{"compound": "platinum triiodide", "space_group": "C2/c, No. 15", "method": "r2SCAN+rVV10", "compression modulus [GPa]": 22}
{"compound": "CaRhF6", "space_group": "P312", "method": "r2SCAN meta-GGA", "Pugh's ratio B/G": 2.80, "longitudinal sound velocity [km/s]": 4.30, "shear wave velocity [km/s]": 2.11, "average speed of sound [km/s]": 2.37, "Debye temperature T_D [K]": 291, "minimum lattice contribution to the thermal conductivity [W/(m K)]": 0.80}